Formula & Method & Remark & Largest interstitial void radius, measured to the nearest nucleus [Å] \\
\hline
(11-26)[1-100] symmetric tilt grain boundary in hcp Hf & r2SCAN & a lower structure may exist & 2.36 \\